Computed values

GaSe, sheet by PBE -> electron affinity 3.8 eV
Nb6C2N in P312 by PET-MAD-S 1.6 (machine-learned potential) -> isotropic shear modulus μ (Hill approximation) 68.95 GPa, modulus of elasticity (Hill average) 186.7 GPa, highest Γ-point phonon frequency of the simulation cell 584.3 cm⁻¹, enthalpy of mixing ΔH_mix from the P-31m end members Nb2N and Nb2C -0.728 meV/atom, isotropic Poisson ratio (VRH) 0.354, polycrystalline P-wave velocity 6.221 km s⁻¹
monoclinic SnGe2O6 in C2, No. 5 by rigid-ion Morse (force field) -> average volume per atom 23 Å3/atom
trigonal ordered W0.5Mo0.5N(11-20) surface in P3m1, No. 156, 5.6 Å film by r2SCAN -> calculated band gap Eg 0.0 eV